{"formula": "dissociative ionization of gaseous C3H8 by electron impact to give C2H5 + CH3⁺ + 2 e⁻", "case": "parent molecule: propane", "xc": "PBE0-D3(BJ)//ωB97X-D3(BJ)", "thermodynamic threshold energy at 0 K [eV]": 13.65}
{"formula": "gas-phase dissociative ionization e⁻ + WCp(CO)2(NO) → W(CO)2(NO) + Cp⁺ + 2 e⁻", "xc": "ωB97M-V//ωB97X-D3(BJ)", "remark": "not checked against measurements", "thermodynamic threshold energy at 0 K [eV]": 14.16}
{"formula": "the gas-phase dissociative ionization e⁻ + MgMe2 → MgMe⁺ + CH3 + 2 e⁻", "xc": "PBE0-D3(BJ)//ωB97X-D3(BJ)", "remark": "not checked against measurements", "thermodynamic threshold energy at 0 K [eV]": 9.26}
{"formula": "the gas-phase dissociative ionization e⁻ + AlH(nPr) → Al(nPr) + H⁺ + 2 e⁻", "xc": "ωB97M-V//ωB97X-D3(BJ)", "remark": "not checked against measurements", "thermodynamic threshold energy at 0 K [eV]": 15.36}
{"formula": "gas-phase dissociative ionization e⁻ + BH3(NHMe2) → BH2(NHMe2) + H⁺ + 2 e⁻", "xc": "B2GP-PLYP-D3(BJ)//ωB97X-D3(BJ)", "remark": "not checked against measurements", "thermodynamic threshold energy at 0 K [eV]": 17.83}
{"formula": "gas-phase dissociative ionization e⁻ + TiCl3(NHtBu) → TiCl2(NHtBu)⁺ (rearranged) + Cl + 2 e⁻", "xc": "r²SCAN-D4//ωB97X-D3(BJ)", "remark": "not checked against measurements", "thermodynamic threshold energy at 0 K [eV]": 11.49}
{"formula": "gas-phase dissociative electron attachment e⁻ + SiH(OMe) → Si(OMe)⁻ + H", "xc": "PBE0-D3(BJ)//ωB97X-D3(BJ)", "remark": "not checked against measurements", "thermodynamic threshold energy at 0 K [eV]": 2.45}
{"formula": "gas-phase negative-ion formation process AgH + e⁻ → H⁻ + Ag", "xc": "PBE0-D3(BJ)//ωB97X-D3(BJ)", "remark": "not checked against measurements", "thermodynamic threshold energy at 0 K [eV]": 1.58}
{"formula": "electron-impact fragmentation of RuBr(CO)3 gas into the cation Ru(CO)3⁺ and the atomic anion Br⁻", "xc": "r²SCAN-D4//ωB97X-D3(BJ)", "remark": "not checked against measurements", "thermodynamic threshold energy at 0 K [eV]": 7.39}
{"formula": "dissociative ionization of gaseous CHClI2 into CClI2 + H⁺ + 2 e⁻ by electron impact", "xc": "PBE0-D3(BJ)//ωB97X-D3(BJ)", "thermodynamic threshold energy at 0 K [eV]": 17.34}
{"formula": "electron-impact dissociative attachment of SnHF2 gas forming SnHF and F⁻", "xc": "r²SCAN-D4//ωB97X-D3(BJ)", "remark": "not checked against measurements", "thermodynamic threshold energy at 0 K [eV]": 0.42}
{"formula": "the gas-phase dissociative electron attachment e⁻ + GaCl3(C2H4) → GaCl2(C2H4)⁻ (as loosely held pieces) + Cl", "xc": "ωB97M-V//ωB97X-D3(BJ)", "remark": "not checked against measurements", "thermodynamic threshold energy at 0 K [eV]": 1.30}